Q: What does BLYP give for cubic Br₆RbV in F4̄3m (uniaxial strain ε = +1.5% along [001])?
A: The calculated bandgap energy is 0.33 eV.

Task: estimate the HSE06 hybrid DFT result for trigonal Ag₂Bi₄Mg₂Sr₃ in P3̄m1 (+2.4% (0001) biaxial strain, out-of-plane dimension fixed).
Answer: calculated bandgap energy 0.00 eV

Q: What does DFT (PBEsol) give for cubic LaMn₇O₁₂ (P = 4 GPa)?
A: The calculated bandgap energy is 0.00 eV.

Q: What does HSE06 hybrid DFT give for Hg3ZnS2Se2 in Cmm2?
A: The calculated bandgap energy is 0.66 eV.

Task: estimate the HSE06 hybrid DFT result for trigonal B₂N₃P₃Sb₄ in P3m1.
Answer: calculated bandgap energy 0.00 eV

Q: What does r2SCAN meta-GGA give for Au3PSe4 in I-42m?
A: The calculated bandgap energy is 0.00 eV.

Q: What does vdW-DF-cx give for Cu2GeSe3 in Fdd2?
A: The calculated bandgap energy is 0.00 eV.
Experiment gives Cu2GeSe3 (Imm2) a band gap of 0.8 eV.

Task: estimate the PBEsol+D3 result for InAlPBi in P3m1.
Answer: calculated bandgap energy 0.00 eV

Q: What does GW (G0W0 from r2SCAN) give for monoclinic HgI₂ in C2/m (fixed CdI₂ cell)?
A: The calculated bandgap energy is 2.04 eV.
In experiments on unstrained HgI2 (tetragonal (red), P42/nmc), the band gap is 2.1 eV (single crystal).

Q: What does r2SCAN meta-GGA give for Li2CdSiS2Se2 in Cc?
A: The calculated bandgap energy is 2.48 eV.

Q: What does DFT-LDA give for CrPt4Ni3 in I4/mmm (-1.2% uniaxial strain along [001])?
A: The calculated bandgap energy is 0.00 eV.

Task: estimate the MS0 result for monoclinic AlBGaP₃ in Cm.
Answer: calculated bandgap energy 1.50 eV